Q: What does transition-state theory on HSE06-D3(BJ)//r2SCAN+rVV10 give for bis(ethylcyclopentadienyl)ruthenium adsorbed on a full inhibitor layer of benzoic acid (bound by PhCOOH + OH* → C7H5O2* + H2O; 3.4 per nm²) on amorphous SiO2 film surface with an areal OH density of 4.1/nm² (1.45 nm² supercell) (remark: not checked against measurements; one patch of a glass that a learned potential made; the slab has a lower form; with estimated vibrations)?
A: The Arrhenius activation energy of molecular desorption (250 °C) is 0.72 eV, the log10 of the rate constant of molecular desorption in s⁻¹ (150 °C) is 9.6, the log10 of the rate constant of molecular desorption in s⁻¹ (250 °C) is 11.3 and the log10 of the rate constant of molecular desorption in s⁻¹ (350 °C) is 12.4.

Task: estimate the r2SCAN+rVV10 result for the reaction [C4H7O]* + Mo(CO)6 → [C4H7O]Mo(CO)5* + CO at a full inhibitor layer of butanal (bound by butanal → C4H7O* + ½ H2; 5.6 per nm²), less one molecule per cell, on bare TiN(100) (1.78 nm² cell) (remark: not checked against measurements; an unconfirmed saddle).
Answer: transition-state energy (relative to the separated reactants) 1.44 eV and activation barrier (from the adsorbed state) 2.01 eV

Task: estimate the transition-state theory on optB88-vdW//r2SCAN+rVV10 result for H2O adsorbed on a full inhibitor layer of butanoic acid (bound by nPrCOOH → C4H7O* + O* + ½ H2; 4.0 per nm²) on clean W(110) (1.48 nm² supercell) (remark: r2SCAN+rVV10 missed its lab check on layers' densities and losses).
Answer: Arrhenius activation energy of molecular desorption (250 °C) 0.34 eV, log10 of the rate constant of molecular desorption in s⁻¹ (150 °C) 12.1 and log10 of the rate constant of molecular desorption in s⁻¹ (250 °C) 12.9

Q: What does optB88-vdW//r2SCAN+rVV10 give for the reaction [C6H17N2Si]* + HfCp2Me2 → Me* + [C6H17N2Si]Hf(C5H5)2Me* (HfCp2Me2 = bis(cyclopentadienyl)dimethylhafnium) at a full inhibitor layer of bis(dimethylamino)dimethylsilane (bound by SiMe2(NMe2)2 → SiC6H17N2* + ½ H2; 1.9 per nm²), less one molecule per cell, on clean Ru(0001) (1.57 nm² supercell) (remark: not checked against measurements)?
A: The reaction energy (from the separated reactants to the adsorbed products) is 0.27 eV.

Q: What does r2SCAN+rVV10 give for the reaction Ru(C6H6)(chd·H)* + H2 → RuH(C6H6)* + chd·H2 on amorphous HfO2 surface with an OH density of 6.7 nm⁻² and chemisorbed O-Ru(C6H6)(chd·H)* formed when Ru(C6H6)(chd) reacts at O-H* with H transferred to the chd ligand (1.19 nm² supercell) (remark: not checked against measurements; one patch of a glass that a learned potential made)?
A: The reaction energy (from the separated reactants to the separated products, with the surface annealed) is -0.17 eV.

Q: What does transition-state theory on r2SCAN+rVV10 give for the reaction Ru(tmm)(CO)3 → Ru(tmm)(CO)2* + CO* (Ru(tmm)(CO)3 = tricarbonyl(trimethylenemethane)ruthenium) at a full inhibitor layer of acetylacetone (enol) (bound by Hacac → C5H7O2* + ½ H2; 2.7 per nm²), less one molecule per cell, on bare Cu(111) (1.48 nm² cell, gas at 10 Pa) (remark: not checked against measurements; an unconfirmed saddle; the inhibitors move aside, over an unknown barrier; with estimated vibrations)?
A: The log10 of the reverse rate constant in s⁻¹ (250 °C) is 3.8.